At the MACE-MPA-0+D3(BJ) (machine-learned potential) level, triclinic Bi2Y4Se9 (space group P-1) shows a lowest Γ-point phonon frequency excluding acoustic modes (imaginary reported as negative) of 46.22 cm^-1.
At the SevenNet-0 (machine-learned potential) level, Rb2NbBr2I4 (space group C2/m) shows a lowest Γ-point phonon frequency excluding acoustic modes (imaginary reported as negative) of 12.89 cm^-1.
According to MACE-MPA-0 (machine-learned potential), orthorhombic Bi2CdMgNaCs (space group Pmm2) has a lowest Γ-point phonon frequency excluding acoustic modes (imaginary reported as negative) of 37.44 cm^-1.
At the rVV10 level, monoclinic C5H4N2Se2 (space group P21/m) shows a lowest Γ-point phonon frequency excluding acoustic modes (imaginary reported as negative) of -42.68 cm^-1.
At the LDA level, hexagonal NiInCo4 (space group P-6m2) shows a lowest Γ-point phonon frequency excluding acoustic modes (imaginary reported as negative) of 69.33 cm^-1.
At the EAM (force field) level, tetragonal Au8Ti (space group I4/mmm) shows a lowest Γ-point phonon frequency excluding acoustic modes (imaginary reported as negative) of 62.26 cm^-1.
According to MACE-MPA-0 (machine-learned potential), hexagonal CdNiCe (space group P-62m) has a lowest Γ-point phonon frequency excluding acoustic modes (imaginary reported as negative) of 71.80 cm^-1.
According to r²SCAN+D3(BJ), triclinic C18H16N2O4 (space group P-1) (pressure: 4.5 GPa) has a lowest Γ-point phonon frequency excluding acoustic modes (imaginary reported as negative) of 79.71 cm^-1.
At the PET-OMat-S (machine-learned potential) level, tetragonal TlPd2Pt (space group P4/mmm) shows a lowest Γ-point phonon frequency excluding acoustic modes (imaginary reported as negative) of 86.54 cm^-1.
At the PET-OMat-S+D3(BJ) (machine-learned potential) level, monoclinic Ni3Sr2O8 (space group C2/m) shows a lowest Γ-point phonon frequency excluding acoustic modes (imaginary reported as negative) of 135.6 cm^-1.
At the GGA-PBEsol level, tetragonal Pt9FeTi2 (space group P4/mmm) (remark: not the ground state) shows a lowest Γ-point phonon frequency excluding acoustic modes (imaginary reported as negative) of 69.01 cm^-1.
According to PET-MAD-S 1.6 (machine-learned potential), WSn4C5 (space group P3m1) has a lowest Γ-point phonon frequency excluding acoustic modes (imaginary reported as negative) of 51.55 cm^-1.
According to r²SCAN+D3(BJ), CTe2 (space group Cmce) (at 1.5 GPa) has a lowest Γ-point phonon frequency excluding acoustic modes (imaginary reported as negative) of 37.05 cm^-1.
Measurements on unstrained ZnS (phase not stated) find a refractive index of 2.4 (at 532 nm). Measurements on unstrained ZnS (wurtzite, P63mc) find a size of the birefringence of 0.02. Measurements on unstrained ZnS (zincblende, F-43m) find an electronic permittivity of 5. According to GGA-PBEsol, 4H-zinc sulphide (space group P63mc) ([0001] axis strained uniaxially by +2%) has a lowest Γ-point phonon frequency excluding acoustic modes (imaginary reported as negative) of 49.98 cm^-1, a one-third of the trace of the high-frequency dielectric tensor of 6.047, a static refractive index n(0) averaged over directions of 2.459 and a linear birefringence (e-ray index minus o-ray index) of 0.039.
According to SevenNet-0 (machine-learned potential), rhombohedral InMgAsSe (space group R3m) has a lowest Γ-point phonon frequency excluding acoustic modes (imaginary reported as negative) of 54.19 cm^-1.
According to MACE-MPA-0 (machine-learned potential), tetragonal V4Ta3 (space group I4/mmm) has a lowest Γ-point phonon frequency excluding acoustic modes (imaginary reported as negative) of 41.23 cm^-1.
According to SevenNet-0 (machine-learned potential), orthorhombic MnAg2BaS4 (space group I222) (remark: doubtful: it relaxed to a cell whose proportions differ from the given one's by over 8%) has a lowest Γ-point phonon frequency excluding acoustic modes (imaginary reported as negative) of 32.19 cm^-1.
According to HSE, cubic RhCoMo4 (space group F-43m) has a lowest Γ-point phonon frequency excluding acoustic modes (imaginary reported as negative) of 83.34 cm^-1.
At the PET-OMat-S (machine-learned potential) level, orthorhombic Pt4AgNi2 (space group Imm2) shows a lowest Γ-point phonon frequency excluding acoustic modes (imaginary reported as negative) of 40.61 cm^-1.
At the GGA-PBEsol level, tetragonal BeNaAs (space group P4/nmm) shows a lowest Γ-point phonon frequency excluding acoustic modes (imaginary reported as negative) of 102.2 cm^-1, a one-third of the trace of the high-frequency dielectric tensor of 8.501 and a static refractive index n(0) averaged over directions of 2.916.
According to MACE-MPA-0+D3(BJ) (machine-learned potential), tetragonal Pb3SnK4Br12 (space group I4/m) has a lowest Γ-point phonon frequency excluding acoustic modes (imaginary reported as negative) of -26.74 cm^-1.
At the PET-OMat-S (machine-learned potential) level, tetragonal MnMoAs (space group P4/nmm) (remark: not the ground state) shows a lowest Γ-point phonon frequency excluding acoustic modes (imaginary reported as negative) of 86.17 cm^-1.
At the SOGGA11 level, cubic RhIrMnHf (space group F-43m) shows a lowest Γ-point phonon frequency excluding acoustic modes (imaginary reported as negative) of 134.5 cm^-1.
At the r²SCAN level, CoAgAl (space group P3m1) shows a lowest Γ-point phonon frequency excluding acoustic modes (imaginary reported as negative) of -60.68 cm^-1.